DFT results

According to HSE06, the (11-20) surface of In3Ga2As4Sb (R3m) (8.5 Å film) has a calculated E_gap of 1.52 eV.